{"compound": "gallium mononitride", "system": "pair made of an aluminum dopant on a gallium site and a cadmium dopant on a gallium site, charge 0, spin 1/2, about Cs symmetry, nucleus: Ga with 4 N at 1.94 to 1.95 Å, 1.95 Å from the atom with the most spin", "method": "DD-PBE0 on HSE06 geometries", "quadrupole coupling eQVzz/h of ⁶⁹Ga [MHz]": 12.6, "net spin on the atom (in its Voronoi cell) [electrons]": -0.004}
{"compound": "monoclinic gallium sesquioxide", "system": "pair made of a calcium dopant on a gallium site and a lithium dopant on a gallium site, charge -2, spin 1/2, on the Ga site with 4 O at a mean 1.84 Å and the Ga site with 6 O at a mean 2.00 Å, about C1 symmetry, nucleus: Ga with 6 O at 1.84 to 2.12 Å, 4.14 Å from the atom with the most spin", "method": "r2SCAN on HSE06 geometries", "quadrupole coupling eQVzz/h of ⁶⁹Ga [MHz]": -25.1, "net spin on the atom (in its Voronoi cell) [electrons]": 0.000}